compound	space group	functional	remark	ΔH_mix relative to AgTlS2 (R-3m) and NaTlS2 (R-3m) [meV per atom]
Na2AgTl3S6	C2/m	PET-MAD-S 1.6 (machine-learned potential)	doubtful: the cell and its end members may not have kept one structure	6.791